Calculated properties

HfSnS4, sheet / DFT (PBE) / E_vac − E_CBM 6.24 eV
(100) LiBeAs surface (P4/nmm), film 5.6 angstroms in thickness / r²SCAN+D3(BJ) / E_vac − E_CBM 3.65 eV
(010) Y2Sc3N5 surface (Immm), film 9.3 angstroms in thickness / DFT (PBEsol) / E_vac − E_CBM 3.27 eV
(11-20) In2NSb surface (R3m), film 3.9 angstroms in thickness / DFT (PBEsol) / E_vac − E_CBM 4.02 eV
(010) YSc2N3 surface (Immm), film 9.3 angstroms in thickness / DFT (PBEsol) / E_vac − E_CBM 3.33 eV
ScAlGaN3 (C2/c), (010) surface, 4.6 Å film / DFT (r2SCAN) / E_vac − E_CBM 3.13 eV
(110) antifluorite Na2Te surface, film 12.9 angstroms in thickness / HSE06@PBE / E_vac − E_CBM 2.48 eV
SnSSe, sheet / DFT (LDA) (remark: doubtful) / E_vac − E_CBM 5.16 eV
(110) Li3Sb surface (Fm-3m), film 13.9 angstroms in thickness / TPSS / E_vac − E_CBM 2.75 eV [lab value: Li3Sb (hexagonal, P63/mmc): electron affinity = 2.9 eV (n-type)]
(100) NaAuO2 surface (C2/m), film 8.9 angstroms in thickness / DFT (PBE) / E_vac − E_CBM 4.60 eV
(010) Sc2TiSiO7 surface (Cm), film 4.4 angstroms in thickness / DFT (PBEsol) / E_vac − E_CBM 2.06 eV
(10-10) 2H-GaAs surface, film 3.4 angstroms in thickness / DFT (LDA) / E_vac − E_CBM 3.75 eV [lab value: GaAs (F-43m): electron affinity = 4.07 eV (300 K)]
stishovite (SiO2) (P42/mnm), (100) surface, 8.5 Å film / PBE0@PBE / E_vac − E_CBM 3.16 eV [lab value: SiO2 (phase not stated): electron affinity = 0.9 eV]
(100) Y2O2Te surface (I4/mmm), film 3.9 angstroms in thickness / DFT (r2SCAN) / E_vac − E_CBM 3.07 eV
Bi2O2Se (I4/mmm), (101) surface, 11.1 Å film / DFT (PBE) / E_vac − E_CBM 3.31 eV
(010) InGa2AlP4 surface (Cm), film 5.9 angstroms in thickness / DFT (PBEsol) / E_vac − E_CBM 4.54 eV
SnPtS2Se2 (P2/m), sheet, number of layers: 1 / PBE+D3(BJ) / E_vac − E_CBM 4.71 eV
(001) monoclinic ZrO2 surface (P21/c), film 7.8 angstroms in thickness / HSE06@PBE / E_vac − E_CBM 2.57 eV [lab value: ZrO2 (phase not stated): electron affinity = 2.5 eV]
CaPbTe2, (11-20) film, slab thickness ca. 9 Å, Miller indices {110} in the underlying cubic lattice, Se substitution at the outermost Te positions / DFT (PBE) / E_vac − E_CBM 3.07 eV
(100) BaSrZr2O6 surface (I-42m), film 11.8 angstroms in thickness / DFT (PBE) / E_vac − E_CBM 2.22 eV
(100) InGaAl2N4 surface (I-4), film 9.0 angstroms in thickness / DFT (r2SCAN) / E_vac − E_CBM 4.31 eV
(010) YScInN3 surface (Imm2), film 4.7 angstroms in thickness / DFT (LDA) / E_vac − E_CBM 2.77 eV
Sn2Pt2S7Se (Cm), sheet, 2-layer slab / PBE+D3(BJ) (remark: doubtful) / E_vac − E_CBM 5.02 eV
SnSi2Ge3 (Cm), (010) surface, 4.0 Å film, hydrogen-capped / hybrid DFT (HSE06) / E_vac − E_CBM 2.63 eV